First-principles data

BEEF-vdW on rev-vdW-DF2 geometries gives an ordered monolayer of the alkene C13H24 (Ge-H* + R-CH=CH2 → Ge-CH2CH2R*, R = undec-10-enyl) on H–Ge(100)-2×1 (two H per dimer, one on each Ge) (molecular coverage 3.13 nm⁻², 1 per periodic cell) (remark: this kind of calculation missed its lab check; such changes were mostly too negative) a change in work function after coating, taken as the vacuum-level step with band bending neglected of -0.54 eV.
HSE06 gives Ca on Al's site next to Ga on Al's site in wurtzite AlN (P63mc) (charge +1, spin 1, about C1 symmetry, nucleus: N with 2 Al at 1.90 to 1.93 Å, 1 Ga at 1.95 Å and 1 Ca at 2.22 Å, with the most spin) a ¹⁴N Fermi contact hyperfine constant of 12.1 MHz, a ¹⁴N anisotropic hyperfine constant b (A∥ = a + 2b) of 18.0 MHz, a ¹⁴N NQCC of 4.90 MHz, a ηQ of 0.22, a Voronoi atomic spin population ρ of 0.758 electrons and a site-projected net spin of s character (PAW sphere) of 0.018 electrons.
RPBE predicts that an O vacancy near the interface of SiO₂ on polar GaN surfaces (1.2 Å into the amorphous SiO2 from interface 1, the Ga face, (0001), of GaN against SiO2, total charge 0, reaction: the O vacancy + H2 → 2 H on its cations) (remark: one path at one site in one model; more than one step, with one saddle converged; not checked against measurements) has an Ea (forward) of 1.76 eV and a backward barrier of 2.12 eV.
transition-state theory with Eckart tunneling on ωB97M-V//ωB97X-D3(BJ) gives the gas-phase ligand exchange GeH3Cl + AlH3 → GeH4 + AlH2Cl (remark: not checked against measurements; overstated, as the saddle lies below the reactants) a log10 of the high-pressure-limit rate constant (cm³ molecule⁻¹ s⁻¹) at 100 °C of -12.9, a log10 of the high-pressure-limit rate constant (cm³ molecule⁻¹ s⁻¹) at 200 °C of -12.9, a log10 of the high-pressure-limit rate constant (cm³ molecule⁻¹ s⁻¹) at 300 °C of -12.8 and a log10 of the high-pressure-limit rate constant (cm³ molecule⁻¹ s⁻¹) at 400 °C of -12.8.